{"compound": "InAl₄P₅", "space_group": "I4̄, No. 82", "system": "O_P (next to 4 Al), 1 in every 15 substituted", "method": "DFT (LDA)", "remark": "doubtful", "cell spin magnetic moment [μB]": 0.001, "largest atomic spin magnetic moment [μB]": 0.000}
{"compound": "Mn2CoO6", "system": "Tc substituting for Mn in a sheet, 1 in 8", "method": "DFT-r2SCAN", "remark": "doubtful", "cell spin magnetic moment [μB]": 22, "largest atomic spin magnetic moment [μB]": 2.696}
{"compound": "OsCl₄", "space_group": "Cmmm, No. 65", "system": "neutral V_Cl (1-fold site), 30 atoms per supercell", "method": "r2SCAN+D3(BJ)-ATM", "cell spin magnetic moment [μB]": 1, "largest atomic spin magnetic moment [μB]": 1.191}
{"compound": "W₅Mo₇", "space_group": "C2/m, No. 12", "system": "Mn_W (next to 6 Mo and 2 W), 1 in every 15 substituted", "method": "DFT-PBEsol", "remark": "doubtful", "cell spin magnetic moment [μB]": 2.012}
{"compound": "Al₄CO₄", "space_group": "Cmc2₁, No. 36", "system": "Pb_Al (site 3 of 3), Pb doping level: 12.5%", "method": "r2SCAN+rVV10", "cell spin magnetic moment [μB]": 1, "largest atomic spin magnetic moment [μB]": 0.376}
{"compound": "Sc₃InN₄", "space_group": "Pm3̄m, No. 221", "system": "C_N (next to 6 Sc), C doping level: 6.25%", "method": "DFT-r2SCAN", "remark": "doubtful", "cell spin magnetic moment [μB]": 0.412, "largest atomic spin magnetic moment [μB]": 0.071}
{"compound": "ZnInAlTe₄", "space_group": "I4̄, No. 82", "system": "Ge_Al, 1 in every 5 substituted", "method": "DFT-r2SCAN", "cell spin magnetic moment [μB]": 1, "largest atomic spin magnetic moment [μB]": 0.119}
{"compound": "Al₄PAsSb₂", "space_group": "P3m1, No. 156", "system": "neutral V_Sb (site 2 of 2), 32 atoms per supercell", "method": "mBJ", "remark": "doubtful: the moment doesn't fit the electron count, so bands are partly filled on this k-mesh", "cell spin magnetic moment [μB]": 0.572, "largest atomic spin magnetic moment [μB]": 0.035}
{"compound": "Tl4Br3At", "space_group": "Cmmm", "system": "Hg substituting for Tl (next to 2 At and 4 Br), 1 in 16", "method": "DFT-r2SCAN", "cell spin magnetic moment [μB]": 1, "largest atomic spin magnetic moment [μB]": 0.387}
{"compound": "MgCoCrS₄", "space_group": "Imma, No. 74", "system": "P_S (next to 2 Co, 1 Cr and 1 Mg), 1 in every 16 substituted", "method": "DFT-r2SCAN", "remark": "doubtful", "cell spin magnetic moment [μB]": 11}
{"compound": "Se₂F", "space_group": "P1, No. 1", "system": "Cl_Se (site 4 of 4), Cl doping level: 12.5%", "method": "r2SCAN+D3(BJ)", "remark": "doubtful", "cell spin magnetic moment [μB]": 0.500, "largest atomic spin magnetic moment [μB]": 0.105}
{"compound": "ScHfCoZn", "space_group": "P4mm, No. 99", "system": "Zr_Hf, Zr doping level: 25%", "method": "DFT-PBEsol", "remark": "doubtful", "cell spin magnetic moment [μB]": 1.224, "largest atomic spin magnetic moment [μB]": 0.396}
{"compound": "SrGa₂O₄", "space_group": "I4̄2d, No. 122", "system": "neutral V_Sr, 28 atoms per supercell", "method": "DFT-HSE06", "cell spin magnetic moment [μB]": 2, "largest atomic spin magnetic moment [μB]": 0.191}
{"compound": "GaAl₅As₂Sb₄", "space_group": "P3m1, No. 156", "system": "neutral V_Ga, 48 atoms per supercell", "method": "optB88-vdW", "remark": "doubtful: the moment doesn't fit the electron count, so bands are partly filled on this k-mesh", "cell spin magnetic moment [μB]": 0.519, "largest atomic spin magnetic moment [μB]": 0.086}
{"compound": "MgZrNb₂O₈", "space_group": "P2, No. 3", "system": "Y_Zr, 1 in every 4 substituted", "method": "DFT-PBEsol", "cell spin magnetic moment [μB]": 0.997, "largest atomic spin magnetic moment [μB]": 0.091}
{"compound": "KTlTe₂", "space_group": "I4/mcm, No. 140", "system": "Sb_Te, 1 in every 16 substituted", "method": "DFT-r2SCAN", "cell spin magnetic moment [μB]": 1, "largest atomic spin magnetic moment [μB]": 0.442}